Computed values

Compound, Space group, System, Theory, Remark, Maximum change in position of a host atom [Å]
gillardite (H6Cu3NiO6Cl2), -, "neutral Ar interstitial (Ar_i), 36-atom supercell", PBEsol, -, 1.185
La2Y3ScTe6, P-1, "neutral La interstitial (La_i), 36-atom supercell", r²SCAN, -, 2.456
lutetium(III) fluoride, Pm-3m, "neutral H interstitial (H_i), 32-atom supercell", r²SCAN, -, 0.005
Ba4SrAu2O8, I4/mmm, "neutral Sr interstitial (Sr_i), 30-atom supercell", r²SCAN, -, 0.667
MoNiB2, P21/m, "neutral H interstitial (H_i), 32-atom supercell", r²SCAN, -, 0.069
AgNCO, R3m, "neutral H interstitial (H_i), 32-atom supercell", r²SCAN, -, 0.353
RhZn15, P312, "neutral C interstitial (C_i), 48-atom supercell", r²SCAN, -, 0.176
La2AgAl7, P-4m2, "neutral Al interstitial, 30-atom cell", r²SCAN, -, 1.819
Zr3AlO, Cmcm, "neutral Al interstitial (Al_i), 30-atom supercell", r²SCAN, -, 0.749
MgAc2O4, I4/mmm, "neutral Mg vacancy, 35-atom cell", r²SCAN, -, 0.173
MgCd2Se3, Cm, "neutral Mg interstitial (Mg_i), 24-atom supercell", r²SCAN, -, 1.396
Ca5Mg, P-6m2, "neutral H interstitial, 24-atom cell", r²SCAN, -, 0.287
Ba3CaTe4, P2/c, "neutral Ba interstitial (Ba_i), 32-atom supercell", r²SCAN, -, 2.964
In8P7As, Pmmm, "neutral P interstitial (P_i), 32-atom supercell", r²SCAN, -, 1.358
PuAl3, Pm-3m, "neutral Al interstitial, 32-atom cell", PBEsol, -, 0.515
Hf5S6Se2Te2, Cm, "neutral Hf interstitial (Hf_i), 30-atom supercell", r2SCAN+D3(BJ), -, 0.204
InSb4Te7, P-3m1, "neutral B interstitial (B_i), 36-atom supercell", r2SCAN+D3(BJ), -, 0.300
Cd5HgS4Te2, P1, "neutral Cd interstitial (Cd_i), 24-atom supercell", PBEsol, -, 3.861
Y2FeC2, C2/m, "neutral C-site vacancy (V_C) (next to 1 Fe), 30-atom supercell", r²SCAN, -, 0.213
HCrO2, Cc, "neutral H interstitial (H_i), 32-atom supercell", r²SCAN, -, 0.475
Y5Hf3N8, R-3m, "neutral Hf interstitial (Hf_i), 32-atom supercell", r²SCAN, -, 1.881
ditungsten nitride, P63/mmc, "neutral Xe interstitial (Xe_i), 24-atom supercell", r²SCAN, -, 2.996
CdHg6Te7, P1, "neutral Hg interstitial (Hg_i), 28-atom supercell", PBEsol, -, 0.206
CuIn2Sn2, C2/c, "neutral Sn interstitial (Sn_i), 30-atom supercell", PBEsol, -, 2.214
Y3Sb, P1, "neutral Y interstitial (Y_i), 32-atom supercell", PBEsol, -, 1.298
VPt2Se4Te2, C2/m, "neutral Cu interstitial (Cu_i), 27-atom supercell", r2SCAN+D3(BJ), -, 0.290
Hf3GeN2, P63/mmc, "neutral Hf interstitial (Hf_i), 48-atom supercell", r²SCAN, -, 1.974
RhPd3Ge4, Pm, "neutral Ge-site vacancy (V_Ge) (site 2 of 4), 32-atom supercell", r²SCAN, -, 0.118
Y6In2CO, Fm-3m, "neutral O interstitial, 30-atom cell", r²SCAN, -, 0.266
AuCu2, P63/mmc, "neutral Cu-site vacancy (V_Cu) (6-fold site), 36-atom supercell", r²SCAN, -, 0.137
Sr2Rh5Zn5, Pmmm, "neutral Ar interstitial, 24-atom cell", r²SCAN, -, 0.562
AgRhF4, P21/c, "neutral F interstitial, 24-atom cell", r²SCAN, doubtful: a label or description may not fit the structure that was computed, 2.136